DFT results

## amorphous In-Ga-Zn oxide (In:Ga:Zn = 1:1:2), O atom (bonded to 2 In and 1 Ga; 3.43 Å from the defect) at an O vacancy holding one H (charge -1; as H on metal; the missing O was bonded to 1 In and 2 Zn; nearest metals Zn at 1.6 Å, Zn at 1.9 Å, In at 2.0 Å, Zn at 3.0 Å and Zn at 3.1 Å)
LAK on r2SCAN geometries results
remark: such values missed their lab check; a learned potential made the glass; it may ionize in a larger cell; metals trap two of the electrons, and in HSE06 such forms are almost never as stable as charge +1
C_Q(¹⁷O): 4.11 MHz

## dissociation of adsorbed CHCHCCHO into adsorbed CHCHCCO and H on Cu(111)
rev-vdW-DF2 results
remark: not checked against measurements
ΔE of reaction with adsorbates at infinite separation: 0.37 eV

## gaseous GaH3(PMe3)⁻, doublet, in loosely held pieces, anion of: trihydrido(trimethylphosphine)gallium
ωB97X-D3(BJ) results
remark: the ion is at best metastable
net atomic charge of gallium in the Hirshfeld scheme: -0.24 e
Hirshfeld spin population on the Ga atom: 0.81

## 4H-silicon carbide, N-As pair (N_{C}–As_{Si}), 4H polytype, charge +1, spin 1/2, on the hexagonal site of C and the quasi-cubic site of Si, about Cs symmetry, nucleus: N with 3 Si at 1.80 to 1.81 Å, part of the defect, 2.39 Å from the atom with the most spin
r2SCAN on HSE06 geometries results
C_Q(¹⁴N): -0.89 MHz
∫(ρ↑ − ρ↓) dV over the atom's Voronoi cell: 0.246 electrons

## Bi_ad on free-standing ML h-BN
r2SCAN+rVV10 + spin-orbit coupling results
remark: its spin or shape changed in this method; such values missed their lab check
charge-state transition level (0/1+) referenced to the VBM: 0.17 eV
vacuum-referenced (+1/0) charge transition level: -5.88 eV

## gas-phase reaction Zn(C2H5)(acac) → Zn(C2H5) + acac, acac: acetylacetonate
ωB97M-V//PBE0-D3(BJ) results
remark: not checked against measurements
ΔH_rxn at 298 K: 403.4 kJ mol⁻¹

## purple gold (AuAl2), r2SCAN structure
r2SCAN + spin-orbit coupling results
ballistic conductance per unit area across the (001) plane: 0.644 ×10¹⁵ S/m²
ballistic conductance per unit area across the (110) plane: 0.655 ×10¹⁵ S/m²
ballistic conductance per unit area across the (111) plane: 0.700 ×10¹⁵ S/m²

## amorphous HfO2 film surface with an areal OH density of 6.7/nm², pyrrole adsorbed, 1.19 nm² cell, gas at 10 Pa
transition-state theory on rev-vdW-DF2//r2SCAN+rVV10 results
remark: not checked against measurements; one patch of a glass that a learned potential made
log10 of the fractional coverage of physisorbed or chemisorbed intact molecules in equilibrium with the gas at 250 °C, not counting reactions: -6.5

## solid La(C8H17N2)3 (C8H17N2 has SMILES CC[N-]C(C)=NC(C)(C)C), molecular crystal, space group P21/c, 4 formula units per primitive cell, hypothetical packing copied from the Gd analogue
PBE0-D4//rev-vdW-DF2 results
remark: the same calculation in rev-vdW-DF2 missed its lab check on differences between like compounds
electronic energy change on sublimation (no vibrational terms): 128.5 kJ mol⁻¹
ΔH_sub(298 K) estimated as ΔE_static − 2RT: 123.6 kJ mol⁻¹
D4 dispersion correction to the static sublimation energy: 155.9 kJ mol⁻¹

## non-crystalline In–Ga–Zn oxide with [In]:[Ga]:[Zn] = 3:1:2, In atom (bonded to 5 O at 2.08 to 2.27 Å), defect-free, quenched sample 7
r2SCAN results
remark: such values missed their lab check, which had only other elements; a learned potential made the glass
C_Q (e²qQ/h) of ¹¹⁵In: -205 MHz
asymmetry parameter of the nuclear quadrupole interaction: 0.43

## diamond cubic silicon in Fd-3m, #227, substitutional vanadium atom, charge 0, spin 1/2, about D2d symmetry, nucleus: Si with 4 Si at 2.35 to 2.36 Å, 3.88 Å from the atom with the most spin, mean of 8 alike
HSE06 results
remark: the ground state is unsure; sensitive to the k-mesh; the isotropic part lacks core polarization
isotropic hyperfine interaction with the ²⁹Si nucleus: -12.4 MHz
axial component b of the ²⁹Si hyperfine tensor (A∥ = a + 2b): 0.23 MHz

## amorphous oxide of In and Zn in the atomic ratio 1:1, In atom (bonded to 6 O at 2.13 to 2.36 Å), defect-free, quenched sample 2
LAK on r2SCAN geometries results
remark: such values missed their lab check, which had only other elements; a learned potential made the glass
C_Q (e²qQ/h) of ¹¹⁵In: -204 MHz

## N(CH3)3/θ-CuAl2(001), Al-terminated surface, 1.46 nm² cell
rev-vdW-DF2 results
remark: not checked against measurements
average E_ads at 0.7 adsorbates/nm², negative for exothermic adsorption: -0.98 eV
average E_ads at 1.4 adsorbates/nm², negative for exothermic adsorption: -0.92 eV
average E_ads at 2.1 adsorbates/nm², negative for exothermic adsorption: -0.88 eV
average E_ads at 2.7 adsorbates/nm², negative for exothermic adsorption: -0.84 eV

## amorphous Ga2O3, Ga atom (bonded to 5 O; 2.67 Å from the defect) at an O vacancy (charge +2; the missing O was bonded to 3 Ga; nearest metals Ga at 2.2 Å, Ga at 2.4 Å, Ga at 2.7 Å, Ga at 3.4 Å and Ga at 3.5 Å)
LAK on r2SCAN geometries results
remark: such values missed their lab check; a learned potential made the glass
gallium-71 quadrupolar coupling C_Q: 19.2 MHz

## isolated neutral Ca–Co diatomic system, lowest electronic state found, relative to the separate atoms
scalar-relativistic MP2 results
remark: not checked against measurements; less sure, as one determinant describes the pair poorly; far from CCSD(T), as second order isn't enough
interatomic potential at 1.5 Å: 1.396 eV
interatomic potential at 1.6 Å: 0.358 eV
interatomic potential at 1.8 Å: -0.082 eV
interatomic potential at 2 Å: -0.587 eV

## OH-covered a-SiO2 with 4.1 OH nm⁻², reaction O-SiH2I* + H2O → O-SiH2(OH)* + HI (co-reactant's ligand exchange; following O-H* + SiH2I2 → O-SiH2I* + HI; the grafted Si is bonded to one O of the surface), 1.45 nm² cell
r2SCAN+rVV10 results
remark: this method missed its lab check on barriers; one patch of a glass that a learned potential made
barrier height referenced to the adsorbed state: 0.62 eV
transition state energy with respect to the isolated reactants: 0.06 eV
energy barrier of the reverse surface reaction, from adsorbed products: 0.74 eV